1. SiO2 with an amorphous structure, one NH3 molecule, at the bottleneck of one simulation cell, within a ring of 9 Si and 9 O, centered 2.17 Å from the nearest atom of the unperturbed glass, shortest contact H···O 2.05 Å: PBE0-D3(BJ) on r²SCAN+rVV10 geometries (remark: not checked against measurements; a learned potential made the glass) overall permeation barrier along the optimal minimum-energy path (MEP) through the glass, referenced to the isolated gas species 0.28 eV, diffusion activation energy E_D (maximum along the most favourable pathway through the glass, measured from the most stable site) 0.78 eV